AlMe2Cl adsorbed on GaN(0001), with three F for every four top Ga atoms, molecularly adsorbed at 0.95 per nm² by rev-vdW-DF2//r²SCAN+rVV10 (remark: not checked against measurements; the slab has an unscreened polarization field; at best metastable, as a reacted form is lower in r2SCAN+rVV10; a bond of the surface opens) => ΔE_ads relative to ½ [Al(CH3)2Cl]2(g) -2.12 eV
freestanding (111)-oriented monoclinic Hf0.5Zr0.5O2 (P21/c) thin film with a thickness of 5 cation layers, Hf/Zr/Hf/Zr plane sequence, 2 substitutional NH on O sites per side per 49 Å² cell by r²SCAN+rVV10 (remark: not checked against measurements) => cation layer 1 effective coordination number (layers numbered from the surface, mean of top and bottom) 5.6, cation layer 2 effective coordination number (layers numbered from the surface, mean of top and bottom) 6.7, cation layer 3 effective coordination number (layers numbered from the surface, mean of top and bottom) 6.7
amorphous oxide with a metal composition of In:Ga:Zn = 2:2:1, O atom (bonded to 3 In and 1 Ga; 3.41 Å from the defect) at interstitial H (charge -1; as H on metal; nearest metals In at 1.9 Å, In at 1.9 Å, Zn at 3.0 Å, Ga at 3.3 Å and In at 3.4 Å) by HSE06 on r²SCAN geometries (remark: such values missed their lab check; a learned potential made the glass; usually not the lowest form at this charge) => oxygen-17 quadrupolar coupling C_Q 3.96 MHz
ZrO2(-111) (monoclinic, clean surface), Cl atom (bonded to Hf, and to Zr of the surface; one of 2 alike) of intact adsorbed HfCl4, adsorbed at a surface density of 0.75 × 10¹⁴ per cm² by HSE06 ΔSCF on r²SCAN+rVV10 geometries (remark: not checked against measurements; partly dissociated, with a bond stretched by over 18%) => Cl 2p3/2 XPS chemical shift referenced to the Cl atom bonded to Hf in the free HfCl4 molecule -2.55 eV
SiO2/Si0.75Ge0.25(110) strained to Si, O atom (bonded to 1 H at 0.99 Å and 2 Si at 1.74 to 1.88 Å; bonded to the added H; 1.1 Å into the amorphous SiO2 from the interface) at interstitial H (charge +1; 1.3 Å into the amorphous SiO2 from the interface) in a stack by HSE06 ΔSCF (remark: atoms' shifts narrowly missed their lab check; one small model of the interface) => EB − ⟨EB⟩ for O 1s (average taken inside the amorphous SiO2 without the defect) 2.13 eV
orthorhombic intermetallic CaPdIn2 [Cmcm], DFT-r2SCAN optimised structure, a0 < c0 < b0 by r²SCAN + SOC + Boltzmann transport with a constant relaxation time (remark: the same calculation in r2SCAN missed its lab check on Hall coefficients for a constant mean free path; a component's sign depends on the scattering that is assumed) => ordinary Hall coefficient R0 at 295 K in a weak field parallel to a (negative for electron-like carriers) -0.404 ×10⁻¹⁰ m³/C, low-field Hall coefficient R0 for H ∥ b at T = 295 K 3.16 ×10⁻¹⁰ m³/C, low-field ordinary RH (295 K, H ∥ c) 1.23 ×10⁻¹⁰ m³/C, ordinary ⟨RH⟩ (295 K, B → 0, orientation average) 1.33 ×10⁻¹⁰ m³/C
H2S adsorbed on clean Si(100)-(2×2), primitive cell, buckled dimers, molecularly adsorbed at 0.85 per nm² by RPA@PBEsol//r²SCAN+rVV10 (remark: the same calculation in CCSD(T)-corrected RPA+rSE missed its lab check; at best metastable, as a reacted form is lower in r2SCAN+rVV10) => binding energy to the surface (negative if bound) -0.74 eV
single Si_Ru defect on a site 0.8 Å under the stepped (10-15) surface of Ru by RPBE on rescaled rev-vdW-DF2 geometries (remark: the same calculation in rev-vdW-DF2 missed its lab check on pure metals) => substitutional formation energy E_form (Si supplied by solid silicon, Ru removed to solid ruthenium) -1.48 eV, ΔE_seg (this site minus the equivalent site at 3.9 Å depth) -1.03 eV
capture of a free electron by vapor-phase GeCl2(NH3) with dissociation to GeCl2⁻ + NH3 by ωB97M-V//ωB97X-D3(BJ) (remark: not checked against measurements) => thermodynamic energy threshold E_thr at 0 K -0.58 eV
gaseous SiMe2(NHMe), name: dimethyl(methylamido)silicon by ωB97X-D3(BJ) => Hirshfeld partial charge on silicon 0.26 e, charge per CH3 ligand (Hirshfeld) -0.09 e, Hirshfeld charge on the methylamido ligand -0.09 e, integrated spin density on the Si atom (Hirshfeld partitioning) 0.69, Hirshfeld spin on each CH₃ ligand 0.09, Hirshfeld spin population on the methylamido ligand 0.14
SiHMe3 adsorbed on bare Cu(111), molecularly adsorbed at 1.14 per nm² by vdW-DF2 (remark: the same calculation in r2SCAN+rVV10 missed its lab check) => binding energy to the surface (negative if bound) -0.40 eV
*BN(CH3)2 → *N(CH3)2 + *B over Mo(110) by rev-vdW-DF2 (remark: not checked against measurements) => reaction energy E_rxn, non-interacting separate adsorbates 0.47 eV